Q: What does DFT-r2SCAN give for Sr2LaSi6 (P6/mmm)?
A: The Drude plasma frequency is 4.91 eV, the Fermi-surface rms average of vF is 6.32 ×10⁵ m/s, the ρ0 × λ is 13.6 ×10⁻¹⁶ Ω m², the minimum unscreened plasma frequency is 3.11 eV, the ħω_p (max) is 5.60 eV and the ρλ along the most favorable axis is 10.6 ×10⁻¹⁶ Ω m².

Task: estimate the DFT-r2SCAN result for SnCuNi6 (#187).
Answer: bandgap calculated with spin–orbit coupling (SOC) 0.00 eV

Q: What does DFT-r2SCAN give for Sn3InNi4La2 (#115)?
A: The formation energy per atom is -0.55 eV/atom.

Task: estimate the DFT-r2SCAN result for Pt3Mo (#139).
Answer: principal EFG component Vzz at the Mo site 1.87 ×10²¹ V/m², molybdenum electric field gradient (EFG) asymmetry parameter 0.00, magnitude of CQ(Mo) 0.997 MHz and highest-frequency Mo NQR line 0.299 MHz

Task: estimate the DFT-r2SCAN result for Mg5Zn3 (I4/mmm).
Answer: Drude plasma frequency 7.64 eV, Fermi-surface rms average of vF 11.5 ×10⁵ m/s, ρ0 × λ 10.1 ×10⁻¹⁶ Ω m², minimum unscreened plasma frequency 7.58 eV, ħω_p (max) 7.74 eV and ρλ along the most favorable axis 10.0 ×10⁻¹⁶ Ω m²

Q: What does DFT-r2SCAN give for TaIr (P21/m)?
A: The abs. cross section per particle volume (small sphere in water, 400–700 nm) is 9.4 μm²/μm³ and the abs. cross section per particle volume (small sphere in water, 700–1350 nm) is 4.9 μm²/μm³.

Q: What does DFT-r2SCAN give for Pt19Sr5 (#166)?
A: The total DOS at the Fermi energy calculated with SOC is 0.57 per eV per atom.

Q: What does r²SCAN+rVV10 give for BaLi2Cl4 (#122)?
A: The Bader partial charge averaged over Li sites is 0.90 e, the Bader partial charge averaged over Ba sites is 1.61 e and the Bader partial charge averaged over Cl sites is -0.85 e.